First-principles data

* Ta in Im-3m, randomly placed Ag atoms on Ta sites, 6.0 per 100 lattice sites: PBEsol typical nearest-neighbor distance d(Ag–Ag) 3.63 Å, typical interatomic distance from silver to the closest tantalum atom 2.84 Å, typical nearest-neighbor distance d(Ta–Ta) 2.80 Å